According to DFT-r2SCAN, gallium at the zinc position (Ga_Zn) (site 5 of 7) in Zn7S4Se2Te (#160) (1 in 21) has an a of 3.949 Å, a c lattice constant of 68.08 Å, an average distance from the dopant site to its 4 nearest neighbors of 2.558 Å and a ΔV/V (per-atom volumes) of 1.065 %. At the DFT (LDA) level, PbGeO4 (Pmn21) (remark: doubtful: the gap is so narrow that the bands may be inverted) shows an electron effective mass of 0.50 m_e. According to AM05, the potassium sodium titanium oxide KNaTiO3 (#15) has a formation energy of -2.53 eV atom⁻¹. At the DFT-r2SCAN level, the (100) surface of Si3GeSn2 (Imm2) (8.2 Å film, hydrogen-capped) shows a nucleus-to-nucleus film thickness excluding hydrogen atoms of 6.431 Å and a minimum pair distance r_min (H atoms omitted) of 2.346 Å. According to r²SCAN+SOC, hafnium at the zirconium position (Hf_Zr) in hexagonal Laves phase ZrOs2 (1 in 12) (remark: doubtful: it includes the strain energy of another functional's geometry) has a ΔE_sub of -0.02 eV. At the DFT-PBE level, a neutral silicon-site vacancy (V_Si) in gadolinium ruthenium palladium silicide GdRuPdSi2 (#119) (25-atom cell) shows a DOS within ~0.4 eV of EF of 0.611 states/eV per atom, a near-EF spin polarization of -16.14 %, a total magnetization of the cell of 35.37 Bohr magnetons and a largest local spin magnetic moment μ_spin of 6.975 Bohr magnetons. At the DFT-PBEsol level, a (11-20) slab of WSiC2 (#156) (9.3 Å film) shows an average nearest-neighbor distance ⟨dNN⟩ of 1.894 Å, a distance between the top and bottom atomic planes of the slab of 7.934 Å and a minimum nearest-neighbour distance of 1.808 Å. According to RPBE, the (0001) surface of hcp Cd (P63/mmc) (15.9 Å film) has a DOS within ~0.2 eV of EF of 0.366 states/eV per atom.